First-principles data

Crystal; Space group; expt.; Theory; Formation energy per atom [eV/atom]
Al₂SiZr; Cmcm, #63; -; r²SCAN; -0.4
SrGe2O5; C2/c; -; r²SCAN; -2.3
OPoRa₂; P4/nmm, #129; -; r2SCAN+rVV10; -2.2
BaIn₂Sn₄; Cmmm, #65; -; r²SCAN; -0.2
MoSiV₆; Pm-3, #200; -; r²SCAN; -0.2
Bi₆FeO₁₈Ti₄; Fmm2, #42; -; r2SCAN+U; -2.2
Ba2ThZrS6; P21/c; -; r2SCAN+rVV10; -2.3
NbV₆W₂; P-1, #2; -; r²SCAN; 0.0
CrRbSnTe₃; P2₁/m, #11; -; r2SCAN+rVV10; -0.6
NbNi₃V; Cmcm, #63; -; r²SCAN; -0.2
In₃La₄Ni₂; P2/m, #10; -; r²SCAN; -0.5
AgSr₃; Cmcm, #63; -; r²SCAN; -0.1
Ga₄LaPt₂Rh; R-3m, #166; -; r²SCAN; -0.8
Al₃Pt₂RhZr₃; P-62m, #189; -; r²SCAN; -1.1
chromium heminitride; I4₁/amd, #141; Cr2N (hexagonal, P-31m): formation enthalpy = -25.2 kcal/mol; r²SCAN; -0.4
MnO₁₂Te₃Tl₂; R-3m, #166; -; r²SCAN; -1.2
Rh₆RuV; P4/mmm, #123; -; r²SCAN; -0.2
Eu₂GeO₅; C2/c, #15; -; r²SCAN; -2.7
CsWCl6; R-3; -; r2SCAN+U+rVV10; -1.4
Si₂Sn₂Zr₅; Cmce, #64; -; r²SCAN; -0.8
BrHoMoO₄; P-1, #2; -; r²SCAN; -2.7
NpTi2O6; C2/m; -; r2SCAN+U; -3.4
F₅KLiPd; C2/c, #15; -; r²SCAN; -2.3
Al₂GaPt₈; Immm, #71; -; r²SCAN; -0.6
Cu₂O₄RaSr; P4/mmm, #123; -; r²SCAN; -1.8
Bi₂K₃O₁₂P₃; C2/c, #15; -; r²SCAN; -2.3
CuPd₆Ti; P4/mmm, #123; -; r²SCAN; -0.4
Ag3Sc3TiS8; R-3m; -; r²SCAN; -1.4
BiLiP₂Se₆; R-3, #148; -; r2SCAN+rVV10; -0.5
La3Pd; Cmcm; -; r²SCAN; -0.4
Au₄NiY₅; P4/mmm, #123; -; r²SCAN; -0.8
Cu2AgAu; P4/mmm; -; r²SCAN; 0.0